AgNiFeSnO5 (space group Pca21) / r2SCAN+U / E(lowest collinear) − E(spin spiral): 3.3 meV per magnetic atom / canting angle from collinear alignment of the spin spiral's closest spins that rotate relative to each other: 90 °